Computed values

With HSE06 ΔSCF on r2SCAN+rVV10 geometries, we obtain for a surface Si atom (bonded to H and 3 Si; 0.9 Å below the adsorbate-free surface's top heavy atom) beside reacted F2 (split into 2 × F (on Si)) on hydrogen-passivated Si(111) surface with one H per outermost Si atom (coverage 0.87 × 10¹⁴ cm⁻²) (remark: other products may be lower) a Si 2p3/2 core-level binding energy (CLBE, from the surface's pre-adsorption vacuum level, aligned to one measured peak) of 104.13 eV and a Si 2p3/2 binding energy shift relative to the substrate peak of 0.07 eV.